hemusite (Cu6SnMoS8), pressurized to 8 GPa by HSE06 hybrid DFT → theoretical band gap 1.64 eV
KBrF6 in R-3m by DFT-LDA → volume 14.5 Å³/atom
Ti3MoSi4 in Pm, -4.5% biaxial strain in the (001) plane, other dimensions held by r2SCAN meta-GGA → mean distance to the nearest neighbour 2.373 Å, shortest distance from Ti to its first shell of neighbours 2.427 Å, longest distance from Ti to its first shell of neighbours 2.693 Å
CuGaOTe in P4/nmm by HSE06 hybrid DFT → theoretical band gap 0.00 eV
Zn2CdSe3 in Cmc2_1, no. 36 by LAK → mean electron effective mass 0.14 m_e
ordered MgSn0.5Si0.5N2 in I-42m, no. 121, pressurized to 4.5 GPa by r2SCAN meta-GGA → hole mass (harmonic mean over directions) 1.375 m_e
LiAgGa2Sn2Se8 in Imm2, no. 44 by r2SCAN meta-GGA (remark: doubtful) → hole mass (harmonic mean over directions) 0.754 m_e
PdCu4In in F-43m by MACE-MPA-0 (machine-learned potential) → volume 14.0 Å³/atom